First-principles data

1. otherwise clean GaAs(111)A-2×2, reaction H* + H* → H2(g) (recombinative desorption) at two bonded surface atoms (Ga-H and As-H), 1.66 nm² surface cell: r2SCAN+rVV10 (remark: not checked against measurements) reaction energy to the separated products -0.10 eV, reaction energy to the adsorbed products, before desorption -0.14 eV, desorption energy E<sub>des</sub> (gaseous product) 0.05 eV
2. the reaction CH2NCH2* → CH2N* + CH2* on Si-terminated PtSi(011) (axes b < a < c): RPBE//rev-vdW-DF2 (remark: not checked against measurements) reaction energy with each species adsorbed separately 0.04 eV
3. reaction (MeCp)* → cyclo[C(CH2)CHCHCHCH]* + H* on Ir(211): r2SCAN+rVV10//rev-vdW-DF2 (remark: not checked against measurements) reaction energy with each species adsorbed separately -0.65 eV
4. H-transfer step from adsorbed HCOO to the Co(0001) surface, HCOO* → CO<sub>2</sub>* + H*: rev-vdW-DF2 (remark: not checked against measurements) reaction energy with each species adsorbed separately 0.27 eV